DFT results

La2O3 glass, reaction La-O + HBr → La-Br + H-O of one molecule with one La-O bond, reacting bond 2.36 Å, picked for a low product, attacked La CN(O) = 6, leaving O CN(La) = 3, angles to the bond 105°/114°, in the product
functional: r2SCAN+rVV10
remark: a learned potential made the glass; other bonds change too; the molecule falls apart with no barrier; the attacked bond doesn't fully break
La···O separation of the attacked centre and the leaving atom: 2.55 Å
distance of the molecule's bromine atom from the attacked lanthanum atom: 3.24 Å
internuclear distance r from the transferred H to the Br of the attacking molecule: 3.34 Å
O···H distance (leaving atom to transferred atom): 1.01 Å

GaAs (gallium(III) arsenide), Te incorporated on the As sublattice next to a Ga vacancy, charge -1, spin 1/2, about Cs symmetry, nucleus: As with 4 Ga at 2.45 to 2.47 Å, 4.05 Å from the atom with the most spin
functional: r2SCAN on HSE06 geometries
remark: sensitive to the k-mesh; rough, as it's sensitive to the k-mesh
quadrupole coupling constant e²qQ/h of ⁷⁵As: 7.87 MHz

Mo3Si (trimolybdenum silicide) (Pm-3n), cadmium impurity atoms dissolved, chemical potentials bounded by the elemental phases or spontaneous vacancy formation, competing compounds not considered
functional: PBEsol on r2SCAN geometries
remark: the same calculation in r2SCAN missed its lab check; this route is in doubt
equilibrium E_a for Mo-vacancy-assisted diffusion from the ground-state site, Mo-rich: 6.36 eV
Si-rich equilibrium activation enthalpy of diffusion via V_Mo, with its most stable site as the zero of energy: 3.90 eV

AlN (aluminum nitride), Zn incorporated on the Al sublattice next to an Al vacancy, lowest-energy configuration for each charge state
functional: hybrid DFT (HSE06)
remark: the spin is unsure; not checked against measurements
shift of the defect formation energy on -1.5% hydrostatic volume change, q = -1, Fermi level pinned at the valence band maximum: 151 meV
shift of the defect formation energy on +1.5% hydrostatic volume change, q = -1, Fermi level pinned at the valence band maximum: -168 meV
formation enthalpy change of the defect in charge state -1 with -2% equibiaxial strain in the (001) plane, Fermi energy at the valence-band edge: 422 meV
formation enthalpy change of the defect in charge state -1 with +2% equibiaxial strain in the (001) plane, Fermi energy at the valence-band edge: -572 meV
E_form(ε = -1%) − E_form(ε = 0), uniaxial σ ∥ [100], q = -1, E_F = E_V, lowest-energy orientation: 84 meV
E_form(ε = +1%) − E_form(ε = 0), uniaxial σ ∥ [100], q = -1, E_F = E_V, lowest-energy orientation: -104 meV

InGaZnO4 (amorphous, low density, 5.53 g/cm³), O atom (neighbours Ga at 1.83 Å (which has 4 O), Ga at 1.86 Å (4 O), In at 2.25 Å (6 O)), non-defective cell, melt-quench realization 5, spectrum broadened by 1 eV, photon energies calibrated using the experimental ZnO peak
functional: r2SCAN with a full core hole
remark: not checked against measurements; a learned potential made the glass
peak absorption cross section at the oxygen K edge (1st peak out of 4): 1.12 Mb
O K-edge absorption cross section at the 2nd of 4 peaks: 0.85 Mb
O K-edge XAS peak height (absolute cross section, 3rd of 4 peaks): 0.48 Mb
photoabsorption cross-section σ at O K-edge peak 4 of 4: 0.41 Mb

wet-etch step in which aqueous HF2⁻ breaks the Zr-O bond of the ZrO2 cluster model Zr(OH)3-OZr(OH)3, no explicit water beyond the model, etchant concentration 1 mol·L⁻¹, initial binding of the new group at the metal
functional: ωB97M-V/SMD//B3LYP-D4
remark: this method missed its lab check; the metal has fewer neighbors than in many solids, so may react far more easily than its film; the metal may hold too few waters; with so few waters the barrier may be far off; ωB97M-V's barriers on metals are below measured ones; forms with a further bridge, which can be much lower, were left out
effective activation Gibbs energy at 25 °C (maximum rise above the lowest preceding minimum, reactants included): 68.3 kJ mol⁻¹
log10 k (Eyring, per bond, k in s⁻¹, 25 °C, 1 M etchant): 0.8

Ga3AlP4 (P-43m), As incorporated on the P sublattice, ordered alloy, chemical potentials referenced to the elemental phases
functional: rev-vdW-DF2 with HSE06 band edges
remark: not checked against measurements
formation energy (E_F = E_g/2): 0.26 eV
favored charge state for the Fermi level at the gap center: 0.00 e

fluorinated (-111) surface of monoclinic ZrO2 with 18.0 F atoms per nm², reaction Zr* + 4 F* + 4 HI(g) → Zr vacancy + ZrI4(g) + 4 HF(g) at a top Zr atom (originally bonded to 6 F; already out on the surface, 6.4 Å from its lattice site), surface: rebuilt, cell area: 1.33 nm²
functional: HSE06-D3(BJ)//r2SCAN+rVV10
remark: r2SCAN+rVV10 missed its lab check on which materials etch; the surface has many rebuilt forms, and lower ones may exist; the surface is metastable, as it has a lower form
energy change of the overall reaction per etched atom: 3.20 eV

the transition state of the gas-phase ligand exchange NbF5 + BBr3 → NbBrF4 + BBr2F, singlet path
functional: ωB97X-D3(BJ)
B-F distance (forming bond): 2.02 Å
BO_Mayer(B–F) of the forming bond: 0.25

aqueous Si(SiH3)3–Cl + F⁻ reaction (Si–Cl scission, cluster model of Si after halogen etching), 3 additional explicit water molecules, 1 M etchant, associative mechanism
functional: r2SCAN-D4/SMD//B3LYP-D4
remark: this method missed its lab check; no saddle was found, so a constrained structure stands in for it
ΔG‡(TS2) with respect to the separated reactants for Si–Cl bond scission at 25 °C: -14.2 kJ mol⁻¹

Al(C2H5)2(EtCp) adsorbed on Al/Ru-terminated RuAl(110)
functional: rev-vdW-DF2
remark: an adsorbate's ring lies on the surface, and has nearly left its metal
ZPE change on adsorption: -0.12 eV
q_Bader(ads): -0.30 e
work function change upon adsorption at one adsorbate per 1.77 nm²: -0.81 eV
highest adsorbate normal-mode frequency (harmonic approximation): 3068 cm⁻¹

gallium zinc oxide (amorphous, 5 Ga per 1 Zn), Ga atom (bonded to 4 O at 1.83 to 1.87 Å), quenched structure 6, no defects
functional: r2SCAN with semicore states
remark: such values missed their lab check; a learned potential made the glass
quadrupole interaction constant C_Q of the ⁷¹Ga nucleus: -13.2 MHz

outward migration of oxygen at the Co/Si-terminated (110) surface of CoSi2, 4 O* per cell, areal density 4.9 nm⁻², weakest-binding O emerging from its minimum-energy site ≤ 2.15 Å deep to its minimum-energy surface site, other O* staying adsorbed
functional: RPBE + harmonic transition-state theory on rescaled rev-vdW-DF2 geometries and vibrations
remark: not checked against measurements; a whole plane shifted sideways, so it may depend on the slab's size
log₁₀ rate constant (s⁻¹) at 200 °C: 7.2
log₁₀ rate constant (s⁻¹) at 300 °C: 8.2
log₁₀ rate constant (s⁻¹) at 400 °C: 8.9

the aqueous reaction HF + Zr(OH)(OSiH3)3 → SiH3(OH) + ZrF(OH)(OSiH3)2, undissociated molecules at 1 mol/L in pure water, no explicit solvent
functional: ωB97M-V/C-PCM//B3LYP-D4
remark: checked against only a few measurements
Gibbs free energy of reaction at 25 °C: -28.8 kJ mol⁻¹

H/Si(110) at a coverage of one H on every top-layer Si atom, etch step (*Si)(*SiH)2SiH + H2O2(g) → (*Si)(*SiH)SiH(OH) + *SiH(OH) (H2O2 breaking the Si-Si chain bond), 1.25 nm² surface cell
functional: r2SCAN+rVV10
remark: its k-points omit Γ, so the gap may be too wide
computed electronic gap of the starting thin slab model, counting surface states: 2.07 eV
computed gap between the highest occupied and lowest unoccupied levels of the thin slab, surface states included, after the step and loss of any gaseous product: 2.05 eV

bare Pd(111), ordered monolayer of the carboxylic acid C5H10O2 (R-COOH → RCOO* + ½ H2, R = butyl), 5.09 molecules per nm², 1 per cell
functional: rev-vdW-DF2
remark: this kind of calculation missed its lab check; r2SCAN+rVV10's magnetism here may be an artefact; such changes were mostly too negative
change in work function after coating (Δφ): -1.42 eV

gas-phase reaction [InMe2(OiPr)]2 → 2 InMe2(OiPr)
functional: a collision-limit estimate on r2SCAN-D4//PBE0-D3(BJ)
remark: not checked against measurements
upper bound on log10(k∞/s⁻¹) at 200 °C: -2.0
upper bound on log10(k∞/s⁻¹) at 300 °C: 2.1

monoclinic hafnia (P21/c), Y incorporated on the Hf sublattice next to Y incorporated on the Hf sublattice, charge -1, spin 1/2, about C1 symmetry, nucleus: O with 1 Hf at 2.09 Å and 2 Y at 2.26 to 2.33 Å, with the most spin
functional: hybrid DFT (HSE06)
remark: a lower, rearranged state exists
¹⁷O A-tensor eigenvalue of smallest magnitude: 80.6 MHz
intermediate-magnitude principal value of the ¹⁷O hyperfine tensor: 80.8 MHz
largest-magnitude principal value of the ¹⁷O hyperfine tensor: -285 MHz
core contribution to the ¹⁷O Fermi contact term: 103 MHz

Ag (elemental silver) (Fm-3m), Sb at a substitutional site
functional: DFT (r2SCAN)
remark: not checked against measurements
Sb defect formation energy (reference: elemental bulk Sb): 0.23 eV

alpha-quartz silicon dioxide (P3221), As incorporated on the Si sublattice next to Sn incorporated on the Si sublattice, charge 0, spin 1/2, about C1 symmetry, nucleus: O with 1 Si at 1.63 Å and 1 As at 1.75 Å, 1.75 Å from the atom with the most spin
functional: hybrid DFT (HSE06)
remark: this charge is never the stable one
¹⁷O A-tensor eigenvalue of smallest magnitude: -27.9 MHz
intermediate-magnitude principal value of the ¹⁷O hyperfine tensor: -28.2 MHz
largest-magnitude principal value of the ¹⁷O hyperfine tensor: -57.2 MHz
core contribution to the ¹⁷O Fermi contact term: 6.82 MHz

HfO2:(Mg,Mo) in the polar Pca2₁ phase, on 6.25% and 6.25% of cation sites respectively, no applied stress, Hf28Mg2Mo2O64 quasirandom supercell (one configuration), homogeneous reversal via polar-spacer layer interchange
functional: DFT-LDA
remark: not checked against measurements; another path to the same state is lower
ferroelectric switching energy barrier: 107.0 meV per formula unit

bare Si0.5Ge0.5(100) with buckled dimers (p(2×2)), etch step CH3F(g) → CH3 (on 1 Ge) + F (on 1 Si) (CH3F breaking its C-F bond), 1.22 nm² surface cell
functional: rev-vdW-DF2//r2SCAN+rVV10
remark: not checked against measurements; one random arrangement of the alloy
energy change on adsorption of the intact reactant (negative if bound): -0.34 eV
reaction energy from separated reactants to product: -2.75 eV

an O vacancy near the interface of orthorhombic HfO2(100) on amorphous SiO2, 5.0 Å into the amorphous SiO2 from interface 1, total charge 0, reaction: Si-Si + a free H atom → Si• + H-Si, or a bridge of H
functional: HISS
remark: one path at one site in one model; an end point may not be fully relaxed; may include a change elsewhere in the stack; the path dips below its end; not checked against measurements
ΔE_rxn: -1.27 eV

amorphous phase of In-Ga-Zn-O with 1:2:1 cation stoichiometry, O atom (bonded to 2 Ga and 1 Zn; 3.17 Å from the defect) at an O vacancy holding two H (charge +2; as one H on metal and a hydroxyl; the missing O was bonded to 1 In, 1 Ga and 1 Zn; nearest metals Zn at 1.9 Å, Ga at 2.1 Å, In at 2.9 Å, Ga at 3.3 Å and Ga at 3.3 Å)
functional: HSE06 on r2SCAN geometries
remark: such values missed their lab check; a learned potential made the glass
¹⁷O C_Q: 5.35 MHz